{"compound": "GdS2", "space_group": "P21/c", "method": "r2SCAN", "B0 [GPa]": 83}
{"compound": "MnZn2As2", "space_group": "P-3m1", "method": "r2SCAN", "B0 [GPa]": 73}
{"compound": "MgVB4", "space_group": "Immm", "system": "no spin", "method": "r2SCAN", "B0 [GPa]": 216}
{"compound": "Gd3Mg5Ag", "space_group": "P-62m", "method": "PBE", "B0 [GPa]": 41}
{"compound": "InIr3S6", "space_group": "P2", "method": "r2SCAN", "B0 [GPa]": 148}
{"compound": "MnHg", "space_group": "P4/mmm", "method": "r2SCAN", "B0 [GPa]": 79}
{"compound": "NdCrO4 (neodymium chromate(V))", "space_group": "I4_1/amd", "method": "PBE", "B0 [GPa]": 113}
{"compound": "CdSe", "space_group": "Fm-3m", "method": "r2SCAN", "B0 [GPa]": 70, "lab value": "bulk modulus 74 GPa (6-coordinate, high-pressure phase)"}
{"compound": "RbTiCl3", "space_group": "P-6m2", "method": "r²SCAN+rVV10", "B0 [GPa]": 26}
{"compound": "NaZn4As3", "space_group": "R-3m", "method": "r²SCAN+rVV10", "B0 [GPa]": 52}
{"compound": "RbOH (rubidium hydroxide)", "space_group": "Cmc2_1", "method": "r2SCAN", "B0 [GPa]": 26}
{"compound": "Li4PtCdGe2", "space_group": "R3m", "method": "r2SCAN", "B0 [GPa]": 67}
{"compound": "ordered TiSn0.5Ge0.5O3", "space_group": "R3", "method": "r²SCAN+rVV10", "B0 [GPa]": 48}
{"compound": "Cs3Al4Rh2F21", "space_group": "C2221", "method": "r²SCAN+rVV10", "B0 [GPa]": 50}
{"compound": "FeRhPtCu", "space_group": "P4mm", "method": "r2SCAN", "B0 [GPa]": 215}
{"compound": "Sc6ZnAlO2", "space_group": "Fm-3m", "method": "r2SCAN", "B0 [GPa]": 110}
{"compound": "Co2Fe2As3S5", "space_group": "P1", "method": "r2SCAN", "B0 [GPa]": 139}
{"compound": "EuNiSn2", "space_group": "Cmcm", "method": "r2SCAN", "B0 [GPa]": 63}
{"compound": "Ti2MnCo", "space_group": "Fm-3m", "method": "r2SCAN", "B0 [GPa]": 186}
{"compound": "LaAuGa2", "space_group": "Cmcm", "method": "r²SCAN+rVV10", "B0 [GPa]": 88}
{"compound": "Ac2ThO4I2", "space_group": "I4/mmm", "method": "r²SCAN+rVV10", "B0 [GPa]": 44}
{"compound": "Ta4AlC3 MAX phase", "method": "r2SCAN", "B0 [GPa]": 249, "lab value": "bulk modulus 261 GPa (high-pressure X-ray diffraction)"}
{"compound": "CeGdAl2O6", "space_group": "Pmc2_1", "method": "PBE", "B0 [GPa]": 180}
{"compound": "NdTcB2O8", "space_group": "C2", "method": "r²SCAN+rVV10", "B0 [GPa]": 35}